| Compound | Symmetry | Case | Theory | Cell length a [Å] | Lattice parameter b [Å] | Cell length c [Å] | Mean dopant–nearest-neighbour distance [Å] | Atomic volume change ΔΩ/Ω_0 [%] |
|---|---|---|---|---|---|---|---|---|
| HfWO5 | Pm | F substituting for O (site 5 of 5), 1 in 20 | DFT (r2SCAN) | 3.807 | 3.763 | 6.531 | 2.007 | -1.744 |